With r²SCAN, we obtain for an O vacancy near the interface of SiO2 on relaxed Si0.25Ge0.75(001) (0.5 Å into the amorphous SiO2 from interface 2, at a site bonded to 2 Si) (remark: one site in one model; shallow levels aren't counted) a thermodynamically stable charge state for all Fermi levels in the Si0.25Ge0.75 gap of 0.00 e.